Computed values

Calculations on Fe2BiCaO6 (space group R3, rhombohedral) with r²SCAN+U yield an elastic constant (C15) of -5.7 GPa.
Calculations on MnHfO4 (space group P2/c) with r²SCAN+U yield a sizes of spin moments (with spin-orbit coupling, Mn) of 2.53 μB.
Calculations on Zn2CuRhBa4 (space group P-6m2, hexagonal) with r²SCAN+rVV10 yield an electrons per atom (filled shells, Zn 3d) of 10 and a band centre from the Fermi level (filled shells, Zn 3d) of -7.39 eV.
With r²SCAN+rVV10, we obtain for In2Hg2ClF (space group Pmc2_1, orthorhombic) a volume of 23.8 Å³/atom.
With r2SCAN, we obtain for CuZrY (space group P4/nmm, tetragonal) a unscreened plasma energy of free electrons of 2.08 eV, a least unscreened plasma energy over polarisations of 1.72 eV, a lowest plasmon of 6.59 eV, a plasmonic quality −ε1/ε2 at 633 nm of 0.29, a sunlight absorbed by an opaque piece of 45 % and a daylight through a 10 nm film of 30 %.
With r²SCAN+rVV10, we obtain for Ag2SrGeTe4 (space group I222, orthorhombic) a mean Bader basin volume (Ag) of 23.1 Å³, a mean Bader basin volume (Sr) of 21.3 Å³, a mean Bader basin volume (Ge) of 19.1 Å³ and a mean Bader basin volume (Te) of 39.3 Å³.
With r²SCAN+rVV10, we obtain for RhNi2Ba2 (space group R-3m, rhombohedral) a site moments (Ba) of 0.04 μB, a site moments (Ni) of 0.03 μB and a site moments (Rh) of 0.05 μB.
With r2SCAN, we obtain for GaAgAu2 (space group P4/mmm, tetragonal) a nearest neighbours (Au–Ga) of 2.73 Å and a nearest neighbours (Au–Ag) of 2.90 Å.
With r2SCAN, we obtain for ordered Zr0.25Ti0.75Ru (space group Pmmm, orthorhombic) a colour CIELAB (L*) of 81, a colour CIELAB (a*) of 0.00, a colour CIELAB (b*) of -1 and a colour CIELAB (C*) of 1.
Calculations on NaPuO4 (space group P21/c) with r2SCAN yield an electron mass (along c) of 2.2 m_e and an electron mass (along b) of 2.7 m_e.
With r²SCAN+rVV10, we obtain for AuHgAsS3 (space group Cc, monoclinic) a nearest neighbours (As–S) of 2.26 Å, a nearest neighbours (Au–S) of 2.35 Å and a nearest neighbours (Hg–S) of 2.39 Å.
With r2SCAN, we obtain for Hf2Co3Pt3 (space group Pmmm) a mean Bader basin volume (Hf) of 11.7 Å³, a mean Bader basin volume (Co) of 12.1 Å³ and a mean Bader basin volume (Pt) of 18.8 Å³.
Calculations on Ga4Ru3Co (space group P4/mmm, tetragonal) with r2SCAN yield a mean Bader basin volume (Co) of 12.3 Å³, a mean Bader basin volume (Ru) of 16.1 Å³ and a mean Bader basin volume (Ga) of 11.0 Å³.
With r²SCAN+rVV10, we obtain for AlY3C3 (space group Pmma, orthorhombic) a shear modulus of 55.3 GPa, a Young's modulus of 138 GPa, a Poisson ratio of 0.24, a density of 4.39 g/cm³, a hydrostatic bulk modulus of 88.1 GPa and a universal anisotropy index of 0.10.
Calculations on GaPtSc4O (space group Cmcm, orthorhombic) with r2SCAN yield a mean Bader charge (Sc) of 1.57 e, a mean Bader charge (Pt) of -2.64 e, a mean Bader charge (Ga) of -2.13 e and a mean Bader charge (O) of -1.51 e.
With r2SCAN, we obtain for VCu2KS4 (space group Ama2, orthorhombic) an electron density of states mass of 5.6 m_e, an effective density of conduction states at 300 K of 3.3e+20 per cm³, a distance to the next conduction band of 0.00 eV, a hole mass of 1.7 m_e, a hole density of states mass of 2.4 m_e and an effective density of valence states at 300 K of 9.6e+19 per cm³.
Calculations on RuBaCl6 (space group C2/c, monoclinic) with r²SCAN+rVV10 yield an electron density of states mass of 16 m_e, an effective density of conduction states at 300 K of 1.6e+21 per cm³, a distance to the next conduction band of its spin of 0.00 eV, a hole mass of 5.0 m_e, a hole density of states mass of 5.9 m_e and an effective density of valence states at 300 K of 3.6e+20 per cm³.
Calculations on Ga2Se2S (space group Cc) with r2SCAN yield an electron mass (at 4° from the normal to the ab plane) of 0.18 m_e, an electron mass (at 4° from a) of 0.26 m_e and an electron mass (along b) of 0.31 m_e.
Calculations on Al4Ga3AgLa2 (space group P-4m2, tetragonal) with r2SCAN yield a reflectance (450 nm) of 57 %, a reflectance (550 nm) of 59 %, a reflectance (633 nm) of 60 % and a reflectance (650 nm) of 60 %.
Calculations on GaRhSr (space group P4/nmm, tetragonal) with r2SCAN yield an elastic constant (C11) of 114 GPa, an elastic constant (C12) of 40.7 GPa, an elastic constant (C13) of 21.5 GPa, an elastic constant (C33) of 36.6 GPa, an elastic constant (C44) of 25.1 GPa and an elastic constant (C66) of 49.1 GPa.
Calculations on HgPb2O2F2 (space group C2/m, monoclinic) with HSE06 yield a calculated least direct gap of 3.83 eV, a calculated band gap with spin-orbit coupling of 3.48 eV and a calculated least direct gap with spin-orbit coupling of 3.70 eV.
Calculations on MnFe (space group Pmmn) with r2SCAN yield a plasma frequency of 3.70 eV, a rms Fermi velocity of 4.03 ×10⁵ m/s, a resistivity times mean free path of 15.0 ×10⁻¹⁶ Ω m², a lowest plasma frequency of 1.74 eV, a highest plasma frequency of 4.79 eV and a resistivity times mean free path along best axis of 8.44 ×10⁻¹⁶ Ω m².
With r²SCAN+rVV10, we obtain for C12H18Cl3NO2Si2Ti (space group P-1, triclinic) an electrons per atom (filled shells, Cl 3p) of 5.4 and a band centre from the valence band top (filled shells, Cl 3p) of -2.81 eV.
With r2SCAN, we obtain for Rh2Y5O12 (space group C2/m, monoclinic) a states at the Fermi level of 0.25 per eV per atom.